DFT results

With HSE06 on r2SCAN geometries, we obtain for a Zn atom (bonded to 4 O; 3.95 Å from the defect) at interstitial H (charge -1; as a hydroxyl; nearest metals Ga at 2.4 Å, Zn at 2.5 Å, Zn at 2.5 Å, Zn at 2.6 Å and Zn at 3.0 Å) in amorphous Ga-Zn oxide (Ga:Zn = 1:5) (remark: such values missed their lab check; a learned potential made the glass; it may ionize in a larger cell; metals trap two of the electrons, and in HSE06 such forms are almost never as stable as charge +1; includes a lasting rearrangement of the glass) a ⁶⁷Zn C_Q of -9.8 MHz.

Calculations on the reaction Hf-O + NH3 → Hf-NH2 + H-O of one molecule with one Hf-O bond in a-HfSiO4 (one typical site: 2.07 Å bond, attacked Hf with 6 O neighbors, leaving O with 1 Si and 2 Hf neighbors, angles to the bond 100° and 141°) with PBE0-D3(BJ) on r2SCAN+rVV10 geometries (remark: a learned potential made the glass; the attacked bond doesn't fully break) yield a computed Eg(Γ) at the transition state of 5.06 eV and a computed zone-center band gap of the reacted supercell of 6.27 eV.

Calculations on MoO2Cl2 adsorbed on a full inhibitor layer of phenol (bound by phenol → C6H5O* + ½ H2; 2.6 per nm²), less one molecule per cell, on bare molybdenum(110) (cell footprint 1.54 nm²) with transition-state theory on r2SCAN+rVV10 (remark: not checked against measurements; with estimated vibrations) yield an activation energy for molecular desorption from the Arrhenius equation at 400 °C of 5.02 eV, a log10 of the attempt frequency for molecular desorption in s⁻¹ at 400 °C of 18.2, a 250 °C rate constant for desorption as the intact molecule, as log10(k/s⁻¹) of -30.2, a 400 °C rate constant for desorption as the intact molecule, as log10(k/s⁻¹) of -19.4 and a 550 °C rate constant for desorption as the intact molecule, as log10(k/s⁻¹) of -12.6.

With r2SCAN+rVV10, we obtain for polar orthorhombic (Pca21) ZrO2 with Ti on 12.5% of the cation sites ((111) film at -2% biaxial strain, one quasi-random Zr28Ti4O64 cell, single domain, axis 1 the long one and 3 along the polarization as counted from fluorite) a piezoelectric tensor component e33 at fixed internal coordinates of 0.68 C m⁻², an ion-relaxation contribution to e33 of -3.11 C m⁻² and a frozen-ion elastic constant C33 of 442 GPa.